Crystal, Space group, Case, Theory, Calculated band gap [eV]
TaCo4Al5, P4/mmm, "(001) biaxial strain, ε = +1%", r2SCAN+rVV10, 0.00
CaNa2I4, C2/m, -, GW (G₀W₀@r2SCAN), 5.95